[HSE] Mo3S6Te2W [P3m1, trigonal], (0001) biaxial strain, ε = +2.4%: calculated smallest direct gap = 1.341 eV
[HSE] Ba2BrH3 [P-3m1, trigonal], in the Ba2H3I lattice: calculated smallest direct gap = 3.352 eV
[r²SCAN] CuGaI4 [I-4, tetragonal], pressurized to 0.5 GPa: calculated smallest direct gap = 2.102 eV
[HSE] KMg2RbSb2 [P4mm, tetragonal]: calculated smallest direct gap = 1.796 eV
[LDA] Al2SeSi [I-42d, tetragonal]: calculated smallest direct gap = 1.210 eV
[DD-r2SCANH] BeCd3Te4 [I-42m]: calculated smallest direct gap = 2.296 eV
[HSE] Hf2O8TiZr [Cmm2, orthorhombic]: calculated smallest direct gap = 4.252 eV
[GGA-PBEsol] Cd2MgSe6Zn3 [Cm, monoclinic]: calculated smallest direct gap = 0.946 eV
[DD-r2SCANH] S2Sb [C2/m, monoclinic], (001) biaxial strain, ε = +0.5%: calculated smallest direct gap = 1.365 eV
[GW (G₀W₀@PBEsol)] AlNbO4 [P2/c, monoclinic], (100) biaxial strain, ε = +1%: calculated smallest direct gap = 5.021 eV
[r²SCAN] RbSrSbCl6 [P312]: calculated smallest direct gap = 3.908 eV
[mBEEF] AlCoCuTa [F-43m, cubic] (remark: doubtful: the gap is so narrow that the bands may be crossed or inverted): calculated smallest direct gap = 0.748 eV
[GGA-PBEsol] CdMgO3Zn [P3m1, trigonal], (0001) biaxial strain, ε = -1%: calculated smallest direct gap = 0.507 eV
[HSE] As2BaO11Ta2 [R-3m, rhombohedral], (11-20) biaxial strain, ε = +2.4%: calculated smallest direct gap = 4.334 eV
[HSE] BaSr5Si2O10 [Fmm2], -2.4% biaxial strain in the (001) plane: calculated smallest direct gap = 5.265 eV
[HISS] zinc-blende InSb [F-43m], -2% uniaxial strain along [110]: calculated smallest direct gap = 0.696 eV, energy relative to the unstrained cell = 3.214 meV/atom, uniaxial stress, positive in tension = -1.500 GPa; vs observed: unstrained InSb (zincblende, F-43m): band gap 0.17 eV (300 K)